First-principles data

Stillinger-Weber (force field) run on cubic ZnS, ε_biax = -1% in the (111) plane finished: elastic strain energy = 1.406 meV/atom, average of the two in-plane principal stresses (tension taken as positive) = -1.217 GPa
WC run on ScInN2 (space group R-3m), -2.4% biaxial strain in the (0001) plane finished: elastic strain energy = 19.76 meV/atom, average of the two in-plane principal stresses (tension taken as positive) = -11.46 GPa
PET-MAD-S 1.6 (machine-learned potential) run on ordered Ga0.5Al1.5O3 (space group #8), biaxially strained by +2% in the (100) plane, cell otherwise fixed finished: elastic strain energy = 10.25 meV/atom, average of the two in-plane principal stresses (tension taken as positive) = 8.218 GPa
PET-OMat-S (machine-learned potential) run on A15 V3As (space group Pm-3n), +1% biaxial strain in the (110) plane finished: elastic strain energy = 2.420 meV/atom, average of the two in-plane principal stresses (tension taken as positive) = 2.953 GPa
CHGNet 0.3.0 (machine-learned potential) run on ordered Hf0.5Zr0.5SeTe, 2D sheet, in-plane ε_xx = ε_yy = -1.5% finished: elastic strain energy = 1.627 meV/atom, average in-plane stress σ_2D (+ tensile, − compressive) = -0.400 N/m
rev-vdW-DF2 run on Mo2SeTe3 (space group P3m1), -1.6% uniaxial strain along [0001] finished: elastic strain energy = 1.121 meV/atom, uniaxial stress σ (positive in tension) = -0.873 GPa
r2SCAN run on Si (space group #12), biaxially strained by +1.6% in the (001) plane, cell otherwise fixed finished: elastic strain energy = 6.591 meV/atom, average of the two in-plane principal stresses (tension taken as positive) = 3.050 GPa
PBE run on ordered In0.5Ga0.5P0.25Sb0.25As0.5 (space group #5), +1.5% uniaxial strain parallel to [010] finished: elastic strain energy = 1.069 meV/atom, uniaxial stress σ (positive in tension) = 0.880 GPa
r2SCAN+D3(BJ) run on yttrium rhodium carbide (YRh3C) (space group #221), +1.5% uniaxial strain parallel to [111] finished: elastic strain energy = 2.220 meV/atom, uniaxial stress σ (positive in tension) = 3.380 GPa
PBEsol run on tantalum niobium nitride (TaNb5N6) (space group #25), ε_biax = -0.5% in the (100) plane finished: elastic strain energy = 1.403 meV/atom, average of the two in-plane principal stresses (tension taken as positive) = -3.907 GPa
rigid-ion Morse (force field) run on ZrSi2O6 (space group #21), under +1.5% shear between [001] and [100] finished: elastic strain energy = 0.085 meV/atom, shear stress τ = 0.108 GPa
CHGNet 0.3.0 (machine-learned potential) run on hcp Ni, biaxially strained by -2.4% in the (11-20) plane, cell otherwise fixed finished: elastic strain energy = 22.54 meV/atom, average of the two in-plane principal stresses (tension taken as positive) = -14.33 GPa
GFN1-xTB (tight binding) run on ordered In0.75Ga0.25N (space group #6), ε_biax = -1.5% in the (001) plane finished: elastic strain energy = 3.300 meV/atom, average of the two in-plane principal stresses (tension taken as positive) = -2.133 GPa
GFN1-xTB (tight binding) run on RuCo2NiSi8 (space group Cm), +2% uniaxial strain along [001] finished: elastic strain energy = 1.418 meV/atom, uniaxial stress σ (positive in tension) = 1.408 GPa
SevenNet-l3i5 (machine-learned potential) run on lithium nickel silver oxide (Li3Ni3AgO8) (space group #166), biaxially strained by +3% in the (0001) plane, cell otherwise fixed finished: elastic strain energy = 12.13 meV/atom, average of the two in-plane principal stresses (tension taken as positive) = 6.236 GPa
PBE run on Zr2TiSiO8 (space group Cmmm), -1% uniaxial strain along [100] finished: elastic strain energy = 1.214 meV/atom, uniaxial stress σ (positive in tension) = -3.463 GPa
PBE run on CdZnTe2 (space group P3m1), +0.75% uniaxial strain along [11-20] finished: elastic strain energy = 0.167 meV/atom, uniaxial stress σ (positive in tension) = 0.314 GPa
PET-MAD-S 1.6 (machine-learned potential) run on V6CN5 (space group #10), biaxially strained by +2% in the (001) plane, cell otherwise fixed finished: elastic strain energy = 12.55 meV/atom, average of the two in-plane principal stresses (tension taken as positive) = 11.11 GPa
SevenNet-l3i5 (machine-learned potential) run on Hg2Zn4Se3Te3 (space group P3m1), +2.25% shear strain between [11-20] and [0001] finished: elastic strain energy = 0.621 meV/atom, shear stress τ = 0.306 GPa
SevenNet-0 (machine-learned potential) run on vanadium tantalum niobium oxide (VTa2NbO8) (space group #35), ε_biax = +1% in the (001) plane finished: elastic strain energy = 1.898 meV/atom, average of the two in-plane principal stresses (tension taken as positive) = 2.506 GPa
PBE run on L10 CuNi, uniaxially strained by +3% along [100], zero transverse strain finished: elastic strain energy = 7.986 meV/atom, uniaxial stress σ (positive in tension) = 6.694 GPa
PBEsol run on RuNiGe2 (space group Pmn21), -1% biaxial strain in the (010) plane finished: elastic strain energy = 1.965 meV/atom, average of the two in-plane principal stresses (tension taken as positive) = -2.088 GPa
LDA run on WMoS4 (space group P-6m2), -1% biaxial strain in the (0001) plane finished: elastic strain energy = 3.419 meV/atom, average of the two in-plane principal stresses (tension taken as positive) = -3.300 GPa
CHGNet 0.3.0 (machine-learned potential) run on Ti3Co3Si2Ge (space group #174), ε_biax = -2% in the (0001) plane finished: elastic strain energy = 5.584 meV/atom, average of the two in-plane principal stresses (tension taken as positive) = -3.419 GPa